Simulation summary

Task: estimate the PBE result for ordered Hg0.5Zn0.5O in Cmmm (+3.6% uniaxial strain along [100]).
Answer: average volume per atom 16.1 Å^3/atom

Q: What does MS2 give for CdZnTe2 in P-4m2 (-0.8% uniaxial strain along [001])?
A: The average volume per atom is 30.8 Å^3/atom.

Task: estimate the LDA result for GeSn2SSe2 in P3m1.
Answer: average volume per atom 23.2 Å^3/atom

Q: What does PET-MAD-S 1.6 (machine-learned potential) give for TlBiSeTe in R3m?
A: The average volume per atom is 33.0 Å^3/atom.

Q: What does LDA give for InAlO3 in Cm?
A: The average volume per atom is 10.8 Å^3/atom.

Q: What does MACE-MPA-0 (machine-learned potential) give for ordered Hg0.5Zn0.5S in P3m1?
A: The average volume per atom is 23.4 Å^3/atom.

Q: What does vdW-DF give for B2NP in P-6m2 (at 6 GPa)?
A: The average volume per atom is 12.3 Å^3/atom.

Task: estimate the r2SCAN result for MoRu2Ir2Al4 in P3m1 (+3% uniaxial strain along [0001]).
Answer: average volume per atom 16.9 Å^3/atom

Task: estimate the GFN1-xTB (tight binding) result for Ga5AlN6 in P3m1.
Answer: average volume per atom 12.8 Å^3/atom

Task: estimate the r2SCAN result for Y3GeN3O2 in Fmm2 (+1.5% biaxial strain in the (001) plane).
Answer: average volume per atom 12.9 Å^3/atom

Q: What does LAK give for Li3BiS3 in R3c?
A: The average volume per atom is 20.6 Å^3/atom.

Task: estimate the LDA result for MgZnCu in Imma.
Answer: average volume per atom 14.2 Å^3/atom

Q: What does rev-vdW-DF2 give for AgBiTeCl2 in Cmcm?
A: The average volume per atom is 28.1 Å^3/atom.

Task: estimate the PBEsol result for TlGaBi2 in P4/mmm.
Answer: average volume per atom 27.7 Å^3/atom

Task: estimate the PBE+U result for Sr4Mn2TlO9 in Fmm2.
Answer: average volume per atom 14.0 Å^3/atom

Task: estimate the bond-order (force field) result for ordered CdSe0.5Te0.5 in P3m1.
Answer: average volume per atom 30.7 Å^3/atom